adsorbed layer of P atoms on Co/Si-terminated CoSi₂(110), A = 1.21 nm² by r2SCAN+rVV10//rev-vdW-DF2 (remark: not checked against measurements; lies above a mixture of thinner and denser layers in rev-vdW-DF2) -> mean formation energy per adsorbate (7.4 per nm², against PH3(g) and H2(g)) -0.87 eV
gas-phase dissociative ionization e⁻ + HfCl3(OMe) → HfCl2(OMe) + Cl⁺ + 2 e⁻ by r2SCAN-D4//ωB97X-D3(BJ) (remark: not checked against measurements) -> thermochemical threshold energy at 0 K 18.32 eV
SiCl adsorbed on Ir(111), A = 1.03 nm² by rev-vdW-DF2 -> work function (1.0 per nm²) 5.62 eV, mean Bader charge per adsorbate (1.0 per nm²) 1.07 e, work function (1.9 per nm²) 5.50 eV, mean Bader charge per adsorbate (1.9 per nm²) 1.07 e, work function (2.9 per nm²) 5.41 eV, mean Bader charge per adsorbate (2.9 per nm²) 1.07 e
the gas-phase reaction HfCpCl3 + Si(NH2)4 → Hf(NH2)Cl3 + Si(NH2)3(cyclo[CHCHCHCHCH]), second reactant: a molecular model of an amino group; surface modeled: silicon nitride by ωB97X-D3(BJ) -> Hf-C distance (reacting bond in the first reactant) 2.47 Å, Hf-C Mayer bond order (reacting bond in the first reactant) 1.82, Hirshfeld charge on the Hf in the first reactant 0.56 e, Si-N distance (reacting bond in the second reactant) 1.72 Å, Si-N Mayer bond order (reacting bond in the second reactant) 1.18, Hirshfeld charge on the Si in the second reactant 0.46 e
amorphous Al₂O₃ with 7.2 OH per 100 Å² of surface, reaction [C6H6N]* + MoO2Br2 → Br* + [C6H6N]MoO2Br at a full inhibitor layer of aniline (bound by aniline + OH* → C6H6N* + H2O; 4.5 per nm²), supercell area 1.11 nm², p_gas = 10 Pa by transition-state theory on rev-vdW-DF2//r2SCAN+rVV10 (remark: not checked against measurements; from a constrained structure, not a true saddle; one patch of a glass that a learned potential made; the slab has a lower form; the top may be a constrained point on the way into the layer; with estimated vibrations) -> log10 of the net rate per site in s⁻¹, ignoring competing reactions (250 °C) -16.3, log10 of the net rate per site in s⁻¹, ignoring competing reactions (400 °C) -12.9, log10 of the net rate per site in s⁻¹, ignoring competing reactions (550 °C) -10.7
amorphous mixed oxide of indium, gallium and zinc in the atomic proportions 2:1:2, Ga atom (neighbours O at 1.84, 1.91, 2.07 and 2.15 Å; H at 1.68 Å; nearest metal Zn at 2.94 Å; 1.68 Å from the defect) at an O vacancy holding one H (charge -1; as H on metal; the missing O was bonded to 1 In, 1 Ga and 1 Zn; nearest metals Ga at 1.9 Å, Zn at 1.9 Å, In at 2.2 Å, In at 3.5 Å and Ga at 3.5 Å) by r2SCAN (remark: such values missed their lab check; a learned potential made the glass; it may ionize in a larger cell; metals trap two of the electrons, and in HSE06 such forms are almost never as stable as charge +1) -> quadrupole coupling C_Q of ⁷¹Ga -17.5 MHz, field-gradient asymmetry η 0.77
MgCu₂ (space group Fd3̄m) by RPBE + Boltzmann transport (remark: the same calculation in r2SCAN missed its lab check) -> electron mean free path at 295 K, as ρλ over the phonon-limited resistivity 18.7 nm, current-weighted electron mean free path at 295 K 20.3 nm
HfO2 (space group Pca21), In migration by the interstitial mechanism, path: the lowest for long-range travel along one line, charge +1 by PBEsol (remark: a rival form or path lies close; not checked against measurements) -> lowest principal value of the saddle's elastic dipole less the ground state's orientation average (positive if it expands the crystal) -3.5 eV, middle principal value of the saddle's elastic dipole less the ground state's orientation average (positive if it expands the crystal) 3.5 eV, highest principal value of the saddle's elastic dipole less the ground state's orientation average (positive if it expands the crystal) 20.2 eV